Relaxed structures from a DFT study of cleavage through a sheet of Cr on Co sites in the (0001) plane of Co (P63/mmc); 4.78 Cr per nm² or 1 per 4 primitive cells of the plane, neutral cell, cut between atomic planes 1.98 Å apart

They can include metastable forms, forms that only their symmetry keeps from distorting, and reference structures, such as a clean host or a free molecule. Many lattices were held, and may come from another functional. Learned potentials proposed many of the starting structures, and made any amorphous part.

A slab (31 Co and 1 Cr atoms, net moment 45.9 μB), relaxed in PBEsol with the first 8 atoms held:
32
Lattice="4.9146 0 0 2.4573 4.2562 0 0 0 26.4" pbc="T T F"
Co 1.228 0.709 12.203
Co 3.686 0.709 12.203
Co 2.457 2.837 12.203
Co 4.914 2.837 12.203
Co 2.457 1.419 14.188
Co 4.914 1.419 14.188
Co 3.686 3.547 14.188
Co 6.143 3.547 14.188
Co 2.457 1.419 6.297
Co 4.914 1.419 6.297
Co 3.686 3.547 6.297
Co 6.143 3.547 6.297
Co 1.228 0.709 8.224
Co 3.686 0.709 8.226
Co 2.457 2.838 8.224
Co 4.914 2.838 8.224
Co 2.457 1.419 10.234
Co 4.914 1.419 10.234
Co 3.686 3.547 10.233
Co 6.143 3.547 10.234
Co 1.228 0.71 16.164
Co 3.686 0.709 16.159
Co 2.456 2.837 16.164
Co 4.915 2.837 16.164
Co 2.457 1.419 18.156
Co 4.914 1.419 18.156
Co 3.686 3.547 18.161
Co 6.143 3.547 18.156
Co 1.228 0.706 20.075
Cr 3.686 0.709 20.138
Co 2.461 2.839 20.075
Co 4.911 2.839 20.075

A periodic cell of the crystal with a sheet of the guest (Co31Cr, net moment 45.4 μB), relaxed in PBEsol with its height free:
{"group": "P-6m2", "cell": {"a": 4.915, "c": 15.863}, "sites": [["Co", "1c", "1/3", "2/3", 0], ["Co", "2h", "1/3", "2/3", 0.2504], ["Co", "2i", "2/3", "1/3", 0.1252], ["Co", "2i", "2/3", "1/3", 0.3755], ["Co", "3j", 0.3333, "1/6", 0], ["Co", "3k", 0.3334, 0.1667, 0.5], ["Co", "6n", 0.1663, 0.3327, 0.3754], ["Co", "6n", 0.1666, 0.3332, 0.1252], ["Co", "6n", 0.3335, 0.1668, 0.2503], ["Cr", "1d", "1/3", "2/3", 0.5]]}
